Crystal; Space group; Method; Result
Al3InGa2Te6; Cm; r2SCAN meta-GGA; "average nearest-neighbor distance around In (CN = 6) 3.078 Å; average nearest-neighbor distance around Al (CN = 6) 2.910 Å"
In3SbTe6; Pm; r2SCAN+D3(BJ); "average nearest-neighbor distance around In (CN = 6) 3.024 Å; average nearest-neighbor distance around Sb (CN = 6) 3.063 Å"
Cu3InO6Sc2; C2/m; HSE06 hybrid DFT; "average nearest-neighbor distance around In (CN = 6) 2.179 Å; average nearest-neighbor distance around Sc (CN = 6) 2.124 Å"
CaScInO4; Cmc21; HSE06 hybrid DFT; average nearest-neighbor distance around In (CN = 6) 2.197 Å